Calculated properties

1. MgZn2N2 [P-3m1]: r2SCAN theoretical density 5.60 g/cm³, ΔE vs. competing phases 33 meV/atom, cohesive energy 3.16 eV atom⁻¹
2. CoScTe [F-43m]: r²SCAN+rVV10 theoretical density 7.13 g/cm³, ΔE vs. competing phases 134 meV/atom, cohesive energy 4.70 eV atom⁻¹
3. monoclinic Ga3BN4 [Cm]: r²SCAN+rVV10 theoretical density 5.80 g/cm³, ΔE vs. competing phases 259 meV/atom, cohesive energy 4.95 eV atom⁻¹
4. hexagonal AlPtMg2 [P6_3/mmc]: r²SCAN+rVV10 theoretical density 6.39 g/cm³, ΔE vs. competing phases -67 meV/atom, cohesive energy 4.10 eV atom⁻¹, electronic DOS g(E_F) 0.27 per eV per atom
5. cubic SnTa53 [Pm-3m], no spin: r2SCAN theoretical density 16.49 g/cm³, cohesive energy 7.87 eV atom⁻¹, electronic DOS g(E_F) 1.179 per eV per atom
6. orthorhombic CuNdSrS3 [Pnma]: r²SCAN+rVV10 theoretical density 4.79 g/cm³, ΔE vs. competing phases -16 meV/atom
7. cubic niobium monoxide [Pm-3m]: r2SCAN theoretical density 7.23 g/cm³, ΔE vs. competing phases -51 meV/atom, cohesive energy 6.85 eV atom⁻¹, electronic DOS g(E_F) 0.35 per eV per atom [observed: density = 7.3 g/cm³ (X-ray), cohesive energy = 7.3 eV per atom (heat of atomization of crystalline solid)]
8. LiCaBi [Pnma]: r2SCAN theoretical density 5.44 g/cm³, ΔE vs. competing phases -79 meV/atom, cohesive energy 2.95 eV atom⁻¹
9. hR24-tungsten triboride: r2SCAN theoretical density 9.82 g/cm³, ΔE vs. competing phases -23 meV/atom, cohesive energy 6.95 eV atom⁻¹, electronic DOS g(E_F) 0.09 per eV per atom
10. rhombohedral scandium chloride [R-3]: rev-vdW-DF2 theoretical density 2.45 g/cm³, ΔE vs. competing phases -689 meV/atom [observed: density = 2.39 g/cm³ (rhombohedral, 298 K, X-ray density)]
11. TaXe15N16H16O48F32 [Cm]: r²SCAN+D4 theoretical density 3.30 g/cm³, ΔE vs. competing phases 150 meV/atom
12. Ca16Cr15NbO48 [P-1]: r²SCAN+U theoretical density 4.46 g/cm³, ΔE vs. competing phases 43 meV/atom
13. rhombohedral Ni5CoY2 [R3m]: r2SCAN theoretical density 7.75 g/cm³, ΔE vs. competing phases 37 meV/atom, cohesive energy 4.81 eV atom⁻¹, electronic DOS g(E_F) 0.82 per eV per atom
14. hexagonal Al3Ga2Ca2Ba [P6_3/mmc]: r²SCAN+rVV10 theoretical density 3.79 g/cm³, ΔE vs. competing phases -25 meV/atom, cohesive energy 3.47 eV atom⁻¹, electronic DOS g(E_F) 0.31 per eV per atom
15. tetragonal AlRbTe2 [I4/mcm]: r²SCAN+rVV10 theoretical density 4.49 g/cm³, ΔE vs. competing phases -85 meV/atom, cohesive energy 3.34 eV atom⁻¹
16. cubic In31RhSb32 [P-43m]: r²SCAN+rVV10 theoretical density 5.71 g/cm³, ΔE vs. competing phases 36 meV/atom, cohesive energy 2.95 eV atom⁻¹, electronic DOS g(E_F) 0.11 per eV per atom